First-principles data

Pd3Te4 in Fd-3m
functional: r²SCAN+SOC
electronic density of states near the Fermi level (within about 0.4 eV): 0.542 states/eV per atom

PdNi2B in Cmcm, (001) surface, 13.3 Å film
functional: optB88-vdW
E_vac − EF: 4.06 eV

Hf3S4Se2, Y at the Hf position (YHf) in a sheet, substituted fraction x = 1/12
functional: PBEsol
remark: doubtful
substitution energy: 0.08 eV

LiMgBN2(100) slab in No. 119, thickness t = 11.3 Å
functional: HSEsol
computed band gap: 3.62 eV